Calculated properties

formula	symmetry	system	functional	remark	result
Ir(acac)(CO)2(a) → Ir(acac)(CO)(a) + CO(a) over Ir(111) carrying a preadsorbed Zn layer of 15.5 per nm²	-	1.61 nm² cell, acac: acetylacetonate	RPBE//rev-vdW-DF2	it binds differently on the clean surface	change in transition-state energy from the clean surface, with both energies relative to the gas 2.10 eV
elementary step SiH4* → SiH3* + H* on the Si termination of tetragonal WSi2(112) at 14.5 nm⁻² O precoverage	-	1.24 nm² cell	rev-vdW-DF2	the layer has a lower arrangement that the search missed; the barrier may be too high, as the path starts above the reactants' lowest state; the surface itself rearranges; the layer rearranges into a higher form than its reference, and a lower one may exist; may include a further rebuilding of the surface	breaking Si-H bond distance at the TS 1.72 Å; absolute value of the transition-state imaginary frequency, frozen slab 159 cm-1; net Bader charge on the adsorbate in the activated complex -0.17 e; ΔZPE‡ (forward) -0.04 eV
isolated Pt(ads) on biaxially strained Cu(100) (ε = −1.5%, compressive)	-	-	transition-state theory on RPBE with r²SCAN+rVV10's prefactor	not checked against measurements	surface-diffusion hop rate per path, lowest-barrier direction, 25 °C 0.0054 s⁻¹; surface-diffusion hop rate per path, lowest-barrier direction, 100 °C 4.8 s⁻¹; surface-diffusion hop rate per path, lowest-barrier direction, 250 °C 11000 s⁻¹; surface-diffusion hop rate per path, lowest-barrier direction, 400 °C 800000 s⁻¹
amorphous Y2O3	-	one N2 molecule, at one cell's lowest site, centred 1.99 Å from the nearest atom of the undisturbed glass, closest contact N to Y 2.56 Å	rev-vdW-DF2 on r²SCAN+rVV10 geometries	not checked against measurements; a learned potential made the glass; bonds of the glass change	solution energy E_sol (gas-phase reference, negative = bound) 0.19 eV
amorphous Ga-Zn oxide (Ga:Zn = 1:2)	-	H atom (neighbours Zn at 1.70 Å (which has 3 O), Ga at 1.72 Å (4 O); nearest O at 2.50 and 2.55 Å) at interstitial H (charge -1; as H on metal; nearest metals Zn at 1.7 Å, Ga at 1.7 Å, Ga at 2.7 Å, Zn at 2.8 Å and Zn at 3.1 Å)	LAK on r²SCAN geometries	such values missed their lab check, which had only other elements; a learned potential made the glass; usually not the lowest form at this charge	²H quadrupolar coupling constant (C_Q) 0.067 MHz; electric-field-gradient (EFG) asymmetry η 0.22
InGaAs2	-	recoiling In atom, CuAu-ordered zinc blende structure, bonded to 4 As, 144-atom cell at 0 K, kicked along [0.59 -0.24 1], 47° from pointing at a bonded neighbour, on a line that passes 1.1 Å from the As atom 4.7 Å ahead	r²SCAN molecular dynamics	not checked against measurements	displacement threshold Td for residual damage of any type 12.5 eV; displacement threshold energy Ed for creating a Frenkel pair of any atom 12.5 eV
bare Pt(111)	-	reaction C5H5* → C5H4* + H* (ligand's decomposition on a metal; following CpH → C5H5* + H), 1.07 nm² cell	rev-vdW-DF2//r²SCAN+rVV10	not checked against measurements; its electronic state is in doubt	reaction energy (ΔE_rxn) 0.98 eV; ΔE to the best-site product found 0.81 eV
BN	F-43m	C on B's site, net spin 0 μB at charge +1 and 1 μB at charge 0	r²SCAN	one charge is never the lowest (negative U); this method missed its lab check	E(+1/0) - E_VBM 4.53 eV; E_CBM - E(+1/0) 0.46 eV
cubic ZnS	-	Pb substitutional on Zn, with the pure elements as reservoirs	HSE	not checked against measurements	formation energy (EF = Eg/2) 2.58 eV; lowest-formation-energy charge state at midgap 0.00 e; defect formation energy of the +2 charge state for EF at the valence band edge 0.73 eV; defect formation energy of the +1 charge state for EF at the valence band edge 1.38 eV; defect formation energy of the 0 charge state for EF at the valence band edge 2.58 eV
anatase TiO2	-	Mg substitutional on Ti, net spin 1 μB at charge +1 and 0 μB at charge 0	HSE	the same atoms are lower as another defect; such energies were too low in their lab check	photon energy of vertical emission on electron capture at charge +1, if radiative 1.29 eV
gaseous CoCl2(NCMe)	-	name: (acetonitrile)dichlorocobalt	binary-encounter-Bethe (BEB) theory on G0W0 levels//ωB97X-D3(BJ)	not checked against measurements	maximum total ionisation cross section by electron impact 16.3 Å²; incident electron energy at maximum ionization cross section 82 eV
sapphire (Al2O3)	-	Mg–Zn defect pair (Mg_Al–Zn_Al), charge +1, spin 3/2, about C1 symmetry, nucleus: O with 3 Al at 1.87 to 2.06 Å and 1 Mg at 2.33 Å, with the most spin	HSE	-	p-orbital spin population in the atom's PAW sphere 0.592 electrons
amorphous InGaZnO4 with an amorphous SiO2 overlayer (model #2)	-	O atom (bonded to 2 Si at 1.61 to 1.65 Å with an angle of 142°; 2.7 Å from the defect's centre; 1.0 Å into the amorphous SiO2 from the interface) at an O vacancy with added N (charge 0; spin moment 1 μB; 1.8 Å into the amorphous SiO2 from the interface) in a stack	PBEsol ΔSCF on HSE06 geometries	atoms' shifts narrowly missed their lab check; one small model of the interface; the mean of any spin-split line; includes this model's interface dipole	O 1s core-level shift with respect to the mean binding energy in the interior of a-InGaZnO4 without the defect 1.21 eV
amorphous Al2O3 on amorphous InGaZn4O7	-	O atom (bonded to 1 H at 0.96 Å, 2 Zn at 1.96 to 2.07 Å and 1 In at 2.21 Å; bonded to the added H; 2.9 Å into the amorphous InGaZn4O7 from the interface) at Mg on Zn's site with added H (charge +1; 2.2 Å into the amorphous InGaZn4O7 from the interface) in a stack	HSE06 ΔSCF	atoms' shifts narrowly missed their lab check; one small model of the interface	O 1s chemical shift relative to the same atom in the absence of the defect 2.31 eV
Ga7AlAs8	F-43m	Y on Al's site, an ordered alloy	HSE	-	distance between Y and its nearest neighbor As in the 0 charge state 2.70 Å; off-center displacement of Y (charge state 0) 0.14 Å
excess oxygen atom in a-Ir45Ta55	-	in one cell, at the most stable site, with nearby atoms Ta 2.10, Ta 2.12, Ta 2.16, Ta 2.23, Ta 2.50 Å away	r²SCAN	a most stable site has a host atom moved to another place, and a lower one may have been missed; a learned potential made the glass	QTAIM charge on O -1.35 e; estimated partial volume per O atom 4.1 Å³; largest displacement of any host atom (here Ir) 3.25 Å